Simulation summary

With r²SCAN+U, we obtain for HgMn(SeO4)2 (C2/m) an electron mass (at 12° from the normal to the bc plane) of 0.43 m_e, an electron mass (along b) of 0.45 m_e and an electron mass (at 12° from c) of 0.57 m_e.